Q: What does PBEsol give for the 4-formula-unit SrTiO3 perovskite supercell with 1 Zr substituted for Ti ((001) layer biaxially strained by +1%, P1 space group, pseudocubic a axis no longer than b) (remark: not checked against measurements; for one orientation of the dopants)?
A: The lattice constant a is 3.987 Å, the lattice constant b is 3.987 Å, the lattice constant c is 3.930 Å, the volume per formula unit is 62.47 Å³, the mean bond angle at the anions that join octahedra is 164.5 degrees and the largest deviation of a cell angle from 90° is 0.1 degrees.

Task: estimate the r2SCAN ΔSCF on r2SCAN+rVV10 geometries result for a C atom (in C4H12NSi; bonded to 3 H and Si; one of 2 alike) of the adsorbed product of the step O-H* + SiMe2(NMe2)2 → O-SiMe2(NMe2)* + HNMe2 on α-cristobalite SiO2(101) surface with 4.9 single silanol groups per nm² (0.61 nm⁻² coverage) (remark: not checked against measurements; the product may have lower forms).
Answer: core-level C 1s binding-energy shift (relative to C bonded to 3 H and Si in gaseous SiMe2(NMe2)2) 0.49 eV, initial-state part of the C 1s shift (relative to C bonded to 3 H and Si in gaseous SiMe2(NMe2)2) 0.90 eV and final-state (screening) part of the C 1s shift (relative to C bonded to 3 H and Si in gaseous SiMe2(NMe2)2) -0.41 eV